Calculated properties

formula  space group  case  method  c-axis lattice parameter [Å]  ρ [g/cm3]  average nearest-neighbor distance ⟨d$_{NN}$⟩ [Å]  shortest O nearest-neighbour distance [Å]  maximum first-shell bond length around oxygen [Å]  mean transverse normal strain [%]
Be$_{3}$B$_{2}$O$_{6}$  P4$_{2}$/mnm  -1% axial strain in the [100] direction  DFT-PBEsol  8.087  3.171  1.536  1.456  1.471  0.343